compound; system; functional; remark; electronic energy of the fourth transition state relative to the separated reactants (Si-O forms and 3 H transfers) [kJ/mol]; electronic energy of the fourth intermediate relative to the separated reactants (adduct) [kJ/mol]; electronic energy of the fifth transition state relative to the separated reactants (Si-N breaks and H transfer) [kJ/mol]; electronic energy of the product complex relative to the separated reactants [kJ/mol]
attack of acetic acid on the Si-N bond of the silicon nitride model cluster SiF3-N(SiH3)2 in aqueous solution, cleaving that bond; with 3 extra explicit water molecules and 1 M etchant, via an associative route; ωB97M-V/SMD//B3LYP-D4; this method missed its lab check; -35.0; -75.5; -39.4; -69.9